Simulation summary

crystal, system, functional, remark, initial-state O 1s binding-energy shift (relative to its element's mean in the defect-free film) [eV], initial-state O 1s binding-energy shift (relative to the same atom without the defect) [eV]
amorphous In-Zn oxide (In:Zn = 1:2), "O atom (bonded to 1 In and 3 Zn; 3.42 Å from the defect) at an O vacancy holding one H (charge +1; as H on metal; the missing O was bonded to 3 Zn; nearest metals Zn at 1.7 Å, Zn at 1.8 Å, Zn at 2.7 Å, Zn at 2.9 Å and Zn at 3.2 Å)", DFT (r2SCAN), "not checked against measurements; a learned potential made the glass; without the cell's charged background, about 0.2 eV higher per unit of positive charge; with the core hole its sign may differ", 0.29, -0.01
amorphous Ga2O3, "O atom (bonded to 3 Ga; 2.99 Å from the defect) at interstitial H (charge -1; as a hydroxyl; nearest metals Ga at 2.5 Å, Ga at 2.6 Å, Ga at 3.1 Å, Ga at 3.1 Å and Ga at 3.2 Å)", DFT (r2SCAN), "not checked against measurements; a learned potential made the glass; metals trap two of the electrons; includes a lasting rearrangement of the glass; without the cell's charged background, about 0.2 eV higher per unit of positive charge; with the core hole its sign may differ", -0.27, -0.05
amorphous InGaZnO_x (In/Ga/Zn molar ratio 3/2/1), "O atom (bonded to 3 In; 2.94 Å from the defect) at interstitial H (charge +1; as a hydroxyl; nearest metals In at 2.4 Å, In at 2.6 Å, Ga at 3.0 Å, In at 3.1 Å and In at 3.3 Å)", DFT (r2SCAN), "not checked against measurements; a learned potential made the glass; without the cell's charged background, about 0.2 eV higher per unit of positive charge; with the core hole its sign may differ", 0.13, 0.08
amorphous ternary oxide containing indium and gallium in a mole ratio of 3 to 1, "O atom (bonded to 2 In and 1 Ga; 3.91 Å from the defect) at an O vacancy (charge 0; the missing O was bonded to 2 In and 1 Ga; nearest metals In at 1.6 Å, Ga at 1.6 Å, In at 2.3 Å, In at 3.2 Å and Ga at 3.5 Å)", DFT (r2SCAN), not checked against measurements; a learned potential made the glass; with the core hole its sign may differ, 0.44, 0.04
amorphous InGaZnO_x (In/Ga/Zn molar ratio 1/3/6), "O atom (bonded to 1 In, 1 Ga and 2 Zn; 3.78 Å from the defect) at interstitial H (charge -1; as a hydroxyl; nearest metals Zn at 2.6 Å, Zn at 2.6 Å, Zn at 2.6 Å, Ga at 2.6 Å and Zn at 2.8 Å)", DFT (r2SCAN), "not checked against measurements; a learned potential made the glass; it may ionize in a larger cell; metals trap two of the electrons, and in HSE06 such forms are almost never as stable as charge +1; includes a lasting rearrangement of the glass; without the cell's charged background, about 0.2 eV higher per unit of positive charge; with the core hole its sign may differ", 0.30, 0.26
amorphous InGaZnO_x (In/Ga/Zn molar ratio 1/2/1), "O atom (bonded to 2 Ga and 1 Zn; 3.46 Å from the defect) at interstitial H (charge +1; as a hydroxyl; nearest metals Ga at 2.4 Å, Ga at 2.5 Å, In at 2.6 Å, Ga at 2.7 Å and In at 3.0 Å)", DFT (r2SCAN), "not checked against measurements; a learned potential made the glass; without the cell's charged background, about 0.2 eV higher per unit of positive charge; with the core hole its sign may differ", -0.04, 0.12
amorphous ternary oxide containing gallium and zinc in a mole ratio of 1 to 5, "O atom (bonded to 4 Zn; to 5 Zn without the defect; 3.28 Å from the defect) at interstitial H (charge -1; as a hydroxyl; nearest metals Zn at 2.4 Å, Zn at 2.5 Å, Zn at 2.6 Å, Zn at 2.6 Å and Zn at 2.8 Å)", DFT (r2SCAN), "not checked against measurements; a learned potential made the glass; it may ionize in a larger cell; metals trap two of the electrons, and in HSE06 such forms are almost never as stable as charge +1; includes a lasting rearrangement of the glass; without the cell's charged background, about 0.2 eV higher per unit of positive charge; with the core hole its sign may differ", -0.31, -0.33
amorphous ternary oxide containing indium and zinc in a mole ratio of 1 to 5, "O atom (bonded to 4 Zn; 3.78 Å from the defect) at interstitial H (charge +1; as a hydroxyl; nearest metals Zn at 2.2 Å, Zn at 2.4 Å, Zn at 2.5 Å, Zn at 2.6 Å and Zn at 3.0 Å)", DFT (r2SCAN), "not checked against measurements; a learned potential made the glass; includes a lasting rearrangement of the glass; without the cell's charged background, about 0.2 eV higher per unit of positive charge; with the core hole its sign may differ", 0.57, 0.21
amorphous ternary oxide containing indium and gallium in a mole ratio of 1 to 5, "O atom (bonded to 3 Ga; 3.85 Å from the defect) at interstitial H (charge -1; as a hydroxyl; nearest metals Ga at 2.3 Å, Ga at 2.6 Å, In at 2.7 Å, Ga at 2.8 Å and Ga at 3.1 Å)", DFT (r2SCAN), "not checked against measurements; a learned potential made the glass; metals trap two of the electrons, and in HSE06 such forms are almost never as stable as charge +1; without the cell's charged background, about 0.2 eV higher per unit of positive charge; with the core hole its sign may differ", 0.34, 0.14
amorphous In-Zn oxide (In:Zn = 2:1), "O atom (bonded to 1 In and 3 Zn; 2.57 Å from the defect) at interstitial H (charge +1; as a hydroxyl; nearest metals Zn at 2.4 Å, Zn at 2.6 Å, In at 2.7 Å, In at 2.9 Å and In at 2.9 Å)", DFT (r2SCAN), "not checked against measurements; a learned potential made the glass; without the cell's charged background, about 0.2 eV higher per unit of positive charge; with the core hole its sign may differ", 0.58, 0.07
a-InGaZnO4 obtained at a quenching rate of 270 K ps⁻¹, "O atom (bonded to 1 In and 3 Zn; 2.69 Å from the defect) at an O vacancy with one H 2.3 Å away (charge -1; as H on metal; the missing O was bonded to 2 In and 2 Zn; the metals nearest to the vacant site are Zn at 1.6 Å, In at 1.8 Å, Zn at 1.9 Å, In at 2.3 Å and Ga at 3.4 Å)", DFT (r2SCAN), "not checked against measurements; a learned potential made the glass; it may ionize in a larger cell; metals trap two of the electrons, and in HSE06 such forms are almost never as stable as charge +1; without the cell's charged background, about 0.2 eV higher per unit of positive charge; with the core hole its sign may differ", -0.12, -0.25
amorphous-phase In2O3, "O atom (bonded to 4 In; 2.53 Å from the defect) at an O vacancy with one H 3.3 Å away (charge -1; as H on metal; the missing O was bonded to 3 In; the metals nearest to the vacant site are In at 1.4 Å, In at 1.9 Å, In at 2.3 Å, In at 3.1 Å and In at 3.8 Å)", DFT (r2SCAN), "not checked against measurements; a learned potential made the glass; metals trap two of the electrons, and in HSE06 such forms are almost never as stable as charge +1; without the cell's charged background, about 0.2 eV higher per unit of positive charge; with the core hole its sign may differ", 0.15, 0.05
amorphous In-Ga oxide (In:Ga = 2:1), "O atom (bonded to 2 In and 2 Ga; to 1 In and 2 Ga without the defect; 2.71 Å from the defect) at interstitial H (charge -1; as H on metal; nearest metals In at 1.8 Å, In at 1.8 Å, Ga at 3.0 Å, Ga at 3.1 Å and In at 3.3 Å)", DFT (r2SCAN), "not checked against measurements; a learned potential made the glass; usually not the lowest form at this charge; without the cell's charged background, about 0.2 eV higher per unit of positive charge; with the core hole its sign may differ", -0.15, -0.07
amorphous ternary oxide containing indium and gallium in a mole ratio of 1 to 1, "O atom (bonded to 3 In and 1 Ga; 2.80 Å from the defect) at an O vacancy holding one H (charge -1; as H on metal; the missing O was bonded to 3 In and 1 Ga; nearest metals Ga at 1.5 Å, In at 2.4 Å, In at 2.4 Å, In at 2.5 Å and Ga at 3.6 Å)", DFT (r2SCAN), "not checked against measurements; a learned potential made the glass; it may ionize in a larger cell; metals trap two of the electrons, and in HSE06 such forms are almost never as stable as charge +1; without the cell's charged background, about 0.2 eV higher per unit of positive charge; with the core hole its sign may differ", 0.04, -0.01
amorphous InGaZnO_x (In/Ga/Zn molar ratio 1/3/2), "O atom (bonded to 1 In, 1 Ga and 2 Zn; 2.79 Å from the defect) at an O vacancy with one H 2.1 Å away (charge -1; as H on metal; the missing O was bonded to 1 In, 1 Ga and 1 Zn; the metals nearest to the vacant site are Zn at 1.5 Å, Ga at 1.6 Å, In at 2.4 Å, Ga at 3.1 Å and Zn at 3.3 Å)", DFT (r2SCAN), "not checked against measurements; a learned potential made the glass; the structure isn't a minimum in HSE06; metals trap two of the electrons, and in HSE06 such forms are almost never as stable as charge +1; without the cell's charged background, about 0.2 eV higher per unit of positive charge; with the core hole its sign may differ", 0.12, -0.02
amorphous In-Ga-Zn oxide (In:Ga:Zn = 5:1:3), "O atom (bonded to 3 In and 1 Zn; 3.77 Å from the defect) at an O vacancy with one H 3.8 Å away (charge -1; as H on metal; the missing O was bonded to 1 Ga and 2 Zn; the metals nearest to the vacant site are In at 1.6 Å, In at 1.8 Å, Zn at 1.9 Å, Zn at 3.5 Å and In at 3.6 Å)", DFT (r2SCAN), "not checked against measurements; a learned potential made the glass; it may ionize in a larger cell; metals trap two of the electrons, and in HSE06 such forms are almost never as stable as charge +1; without the cell's charged background, about 0.2 eV higher per unit of positive charge; with the core hole its sign may differ", -0.16, -0.06
amorphous ternary oxide containing gallium and zinc in a mole ratio of 2 to 1, "O atom (bonded to 3 Ga; 2.90 Å from the defect) at interstitial H (charge -1; as H on metal; nearest metals Ga at 1.5 Å, Ga at 2.5 Å, Ga at 2.8 Å, Ga at 3.0 Å and Ga at 3.1 Å)", DFT (r2SCAN), "not checked against measurements; a learned potential made the glass; usually not the lowest form at this charge; without the cell's charged background, about 0.2 eV higher per unit of positive charge; with the core hole its sign may differ", 0.59, 0.10
amorphous InGaZnO_x (In/Ga/Zn molar ratio 2/3/1), "O atom (bonded to 1 In and 2 Ga; 2.77 Å from the defect) at interstitial H (charge +1; as a hydroxyl; nearest metals Ga at 2.4 Å, In at 2.5 Å, Ga at 2.5 Å, Ga at 2.8 Å and Ga at 3.0 Å)", DFT (r2SCAN), "not checked against measurements; a learned potential made the glass; includes a lasting rearrangement of the glass; without the cell's charged background, about 0.2 eV higher per unit of positive charge; with the core hole its sign may differ", -0.01, 0.02
amorphous In-Zn oxide (In:Zn = 1:3), "O atom (bonded to 1 In and 3 Zn; 3.59 Å from the defect) at an O vacancy (charge +2; the missing O was bonded to 2 In and 1 Zn; nearest metals In at 2.4 Å, In at 2.4 Å, Zn at 2.7 Å, Zn at 3.0 Å and Zn at 3.4 Å)", DFT (r2SCAN), "not checked against measurements; a learned potential made the glass; without the cell's charged background, about 0.2 eV higher per unit of positive charge; with the core hole its sign may differ", -0.52, -0.14
amorphous In-Ga-Zn oxide (In:Ga:Zn = 4:1:1), "O atom (bonded to 4 In; 3.55 Å from the defect) at an O vacancy (charge 0; the missing O was bonded to 4 In; nearest metals In at 1.9 Å, In at 2.2 Å, In at 2.3 Å, In at 2.7 Å and In at 3.9 Å)", DFT (r2SCAN), not checked against measurements; a learned potential made the glass; with the core hole its sign may differ, 0.16, -0.06
amorphous InGaZnO_x (In/Ga/Zn molar ratio 1/1/2), "O atom (bonded to 1 Ga and 3 Zn; 2.58 Å from the defect) at interstitial H (charge +1; as a hydroxyl; nearest metals Ga at 2.4 Å, Zn at 2.5 Å, Ga at 2.7 Å, Zn at 2.8 Å and In at 2.9 Å)", DFT (r2SCAN), "not checked against measurements; a learned potential made the glass; without the cell's charged background, about 0.2 eV higher per unit of positive charge; with the core hole its sign may differ", 0.30, 0.17
amorphous InGaZnO_x (In/Ga/Zn molar ratio 1/4/1), "O atom (bonded to 1 In, 1 Ga and 2 Zn; 3.93 Å from the defect) at interstitial H (charge -1; as H on metal; nearest metals Ga at 1.6 Å, Ga at 1.8 Å, Zn at 2.8 Å, Ga at 3.1 Å and In at 3.2 Å)", DFT (r2SCAN), "not checked against measurements; a learned potential made the glass; usually not the lowest form at this charge; without the cell's charged background, about 0.2 eV higher per unit of positive charge; with the core hole its sign may differ", -0.11, -0.38
amorphous ternary oxide containing indium and gallium in a mole ratio of 1 to 2, "O atom (bonded to 3 Ga; 3.38 Å from the defect) at an O vacancy (charge +2; the missing O was bonded to 3 Ga; nearest metals Ga at 1.8 Å, Ga at 2.1 Å, Ga at 2.8 Å, In at 3.1 Å and Ga at 3.5 Å)", DFT (r2SCAN), "not checked against measurements; a learned potential made the glass; without the cell's charged background, about 0.2 eV higher per unit of positive charge; with the core hole its sign may differ", 0.48, 0.26
amorphous ternary oxide containing gallium and zinc in a mole ratio of 1 to 1, "O atom (bonded to 1 Ga and 2 Zn; 3.74 Å from the defect) at interstitial H (charge -1; as H on metal; nearest metals Ga at 1.5 Å, Zn at 2.1 Å, Ga at 2.7 Å, Zn at 2.9 Å and Ga at 3.1 Å)", DFT (r2SCAN), "not checked against measurements; a learned potential made the glass; usually not the lowest form at this charge; includes a lasting rearrangement of the glass; without the cell's charged background, about 0.2 eV higher per unit of positive charge; with the core hole its sign may differ", -0.51, 0.02
amorphous ternary oxide containing indium and zinc in a mole ratio of 1 to 1, "O atom (bonded to 2 In and 2 Zn; to 1 In and 3 Zn without the defect; 1.90 Å from the defect) at an O vacancy with one H 3.6 Å away (charge -1; as H on metal; the missing O was bonded to 1 In and 3 Zn; the metals nearest to the vacant site are In at 2.0 Å, Zn at 2.1 Å, In at 2.4 Å, In at 2.6 Å and Zn at 3.1 Å)", DFT (r2SCAN), "not checked against measurements; a learned potential made the glass; it may ionize in a larger cell; metals trap two of the electrons, and in HSE06 such forms are almost never as stable as charge +1; without the cell's charged background, about 0.2 eV higher per unit of positive charge; with the core hole its sign may differ", 0.02, -0.32
amorphous ternary oxide containing gallium and zinc in a mole ratio of 5 to 1, "O atom (neighbours Ga at 1.77 Å (which has 4 O), Ga at 1.90 Å (5 O); 3.57 Å from the defect) at an O vacancy holding one H (charge -1; as H on metal; the missing O was bonded to 3 Ga; nearest metals Ga at 1.6 Å, Ga at 2.1 Å, Ga at 2.2 Å, Zn at 3.2 Å and Ga at 3.6 Å)", DFT (r2SCAN), "not checked against measurements; a learned potential made the glass; metals trap two of the electrons; without the cell's charged background, about 0.2 eV higher per unit of positive charge; with the core hole its sign may differ", -1.13, -0.78
amorphous Ga-Zn oxide (Ga:Zn = 1:2), "O atom (bonded to 1 Ga and 3 Zn; to 1 Ga and 2 Zn without the defect; 3.00 Å from the defect) at interstitial H (charge -1; as H on metal; nearest metals Ga at 1.5 Å, Ga at 2.6 Å, Zn at 2.9 Å, Zn at 3.0 Å and Ga at 3.1 Å)", DFT (r2SCAN), "not checked against measurements; a learned potential made the glass; usually not the lowest form at this charge; includes a lasting rearrangement of the glass; without the cell's charged background, about 0.2 eV higher per unit of positive charge; with the core hole its sign may differ", -0.26, 0.23
amorphous ternary oxide containing indium and zinc in a mole ratio of 5 to 1, "O atom (bonded to 4 In; 2.87 Å from the defect) at an O vacancy (charge 0; the missing O was bonded to 1 In and 2 Zn; nearest metals Zn at 1.6 Å, Zn at 1.6 Å, In at 1.8 Å, In at 3.1 Å and In at 3.6 Å)", DFT (r2SCAN), not checked against measurements; a learned potential made the glass; with the core hole its sign may differ, -0.11, 0.07
amorphous InGaZnO_x (In/Ga/Zn molar ratio 2/1/3), "O atom (bonded to 1 In, 1 Ga and 1 Zn; 3.00 Å from the defect) at an O vacancy holding one H (charge -1; as H on metal; the missing O was bonded to 2 In and 2 Zn; nearest metals In at 1.4 Å, In at 2.3 Å, Zn at 2.4 Å, Zn at 3.1 Å and Zn at 3.1 Å)", DFT (r2SCAN), "not checked against measurements; a learned potential made the glass; it may ionize in a larger cell; metals trap two of the electrons, and in HSE06 such forms are almost never as stable as charge +1; without the cell's charged background, about 0.2 eV higher per unit of positive charge; with the core hole its sign may differ", -0.36, -0.03